DFT results

formula  system  theory  remark  number of free electrons per dopant
3C-SiC:Bi (F-43m, 0.926% of C sites, [Bi] = 4.5×10²⁰ cm⁻³)  neutral dopants arranged periodically, fixed undoped r2SCAN cell, without spin-orbit interaction  TASK on r2SCAN geometries  not checked against measurements  1
Si (Fd-3m) with As on 0.463% of the Si sites (2.3×10²⁰ cm⁻³)  periodic array of neutral dopants, at the undoped r2SCAN lattice, no spin-orbit coupling  LAK on r2SCAN geometries  not checked against measurements  1
Al-doped InGaZnO$_{4}$ (R3m, 11.1% of Zn sites substituted, 1.4×10²¹ cm⁻³)  crystalline, separate Ga and Zn layers, periodic dopants (q = 0), undoped r2SCAN cell, w/o SOC  LAK on r2SCAN geometries  not checked against measurements  1
3C-SiC (F-43m) with Sb on 3.12% of the C sites (1.5×10²¹ cm⁻³)  periodic array of neutral dopants, at the undoped r2SCAN lattice, no spin-orbit coupling  LAK on r2SCAN geometries  not checked against measurements  1
β-Ga2O3 (C2/m) with W on 4.17% of the Ga sites (1.6×10²¹ cm⁻³)  periodic array of neutral dopants, site beside 6 O, at the undoped r2SCAN lattice, site symmetry m, no spin-orbit coupling  r2SCAN  not checked against measurements; one dopant per cell can't show mixed charge states; dopant states pin the Fermi level, so the carrier count is an estimate  0.12
Al-doped InGaZnO$_{4}$ (R3m, 25% of Zn sites substituted, 3.1×10²¹ cm⁻³)  crystalline, separate Ga and Zn layers, periodic dopants (q = 0), undoped r2SCAN cell, w/o SOC  LAK on r2SCAN geometries  not checked against measurements  1
2H-MoS$_{2}$:Re (P63/mmc, 12.5% Mo-site substitution, [Re] = 2.3×10²¹ cm⁻³)  bulk layered compound, periodic impurities in the neutral charge state, lattice vectors from r2SCAN+rVV10 before doping, SOC off  r2SCAN on r2SCAN+rVV10 geometries  not checked against measurements  1
Sn-doped InGaZnO$_{4}$ (R3m, 11.1% of Ga sites substituted, 1.4×10²¹ cm⁻³)  crystalline, separate Ga and Zn layers, periodic dopants (q = 0), undoped r2SCAN cell, w/o SOC  r2SCAN  not checked against measurements  1
GaN (P63mc) with Ge on 2.08% of the Ga sites (9.2×10²⁰ cm⁻³)  periodic array of neutral dopants, at the undoped r2SCAN lattice, no spin-orbit coupling  TASK on r2SCAN geometries  not checked against measurements  1
Zr-doped InGaZnO$_{4}$ (R3m, 25% of Ga sites substituted, 3.1×10²¹ cm⁻³)  crystalline, separate Ga and Zn layers, periodic dopants (q = 0), undoped r2SCAN cell, w/o SOC  TASK on r2SCAN geometries  not checked against measurements  1
In2O3 (Ia-3) with W on 6.25% of the In sites (1.9×10²¹ cm⁻³)  periodic array of neutral dopants, site beside 6 O, at the undoped r2SCAN lattice, site symmetry 2, no spin-orbit coupling  TASK on r2SCAN geometries  not checked against measurements; another form is close in energy, and other methods may prefer it; one dopant per cell can't show mixed charge states  1
Si-doped InGaZnO$_{4}$ (R3m, 11.1% of In sites substituted, 1.4×10²¹ cm⁻³)  crystalline, separate Ga and Zn layers, periodic dopants (q = 0), undoped r2SCAN cell, w/o SOC  r2SCAN  not checked against measurements  1
β-phase Ga$_{2}$O$_{3}$ (C2/m) doped on Ga sites to Zr/(Zr + Ga) = 2.5 at.% (9.5×10²⁰ Zr atoms/cm³)  ordered array of neutral impurities, 6 nearest-neighbor O, pure host's r2SCAN lattice, spin-orbit coupling neglected  r2SCAN  not checked against measurements  1
diamond-structure Si (Fd-3m) in which As replaces 0.781% of the atoms (N_As = 3.9×10²⁰ cm⁻³)  neutral dopants arranged periodically, fixed undoped r2SCAN cell, without spin-orbit interaction  r2SCAN  not checked against measurements  1
3C-SiC:As (F-43m, [As] = 1.5×10²¹ cm⁻³, 3.12% of C sites)  neutral dopants arranged periodically, fixed undoped r2SCAN cell, without spin-orbit interaction  TASK on r2SCAN geometries  not checked against measurements  1
Si3Ge (P-4m2) with Sb on 12.5% of the Ge sites (1.5×10²¹ cm⁻³)  ordered alloy, periodic array of neutral dopants, at the undoped r2SCAN lattice, no spin-orbit coupling  LAK on r2SCAN geometries  not checked against measurements  1